Simulation summary

Calculations on Al(N(CH₃)₂)2/Al₃Ti(110) (Al-terminated) with rev-vdW-DF2 yield a minimum bond length from adsorbed-species aluminum to surface titanium of 2.56 Å, a shortest bond from adsorbate Al to surface Al of 2.76 Å, a minimum bond length from adsorbed-species nitrogen to surface aluminum of 2.13 Å, an aluminum–nitrogen bond length in the adsorbate of 1.95 Å and a carbon–nitrogen bond length in the adsorbate of 1.48 Å.
With rev-vdW-DF2, we obtain for Al(N(CH3)2) adsorbed on Al-terminated γ-TiAl(110) a minimum bond length from adsorbed-species aluminum to surface titanium of 2.54 Å, a shortest bond from adsorbate Al to surface Al of 2.61 Å, a minimum bond length from adsorbed-species nitrogen to surface aluminum of 2.13 Å, an aluminum–nitrogen bond length in the adsorbate of 1.94 Å and a carbon–nitrogen bond length in the adsorbate of 1.48 Å.